Simulation summary

adsorbate-free W(110) against non-crystalline Si3N4 with 4.3 NH2 and 4.3 NH per square nanometre, initial uptake of HfCl4 after the inhibitor trichloro(propyl)silane (100 Pa; a layer with a one-molecule gap in each cell wherever it stays), precursor pressure of 10 Pa | transition-state theory on optB88-vdW//r2SCAN+rVV10 (no better than guessing on published processes) (remark: r2SCAN+rVV10 missed its lab check on sticking probabilities; first steps on ideal surfaces, not a film's selectivity; one patch of a glass that a learned potential made; the slab has a lower form; this approach missed its lab check on selectivity; uptake on W(110) is rough) | orders of magnitude by which uptake on W(110) is faster than on Si3N4 at 150 °C 17.0 | orders of magnitude by which uptake on W(110) is faster than on Si3N4 at 250 °C 14.8